First-principles data

[AM05] tetragonal ordered Mg0.4Cd0.2Zn0.4S [I-4m2]: mean electron effective mass = 0.20 electron masses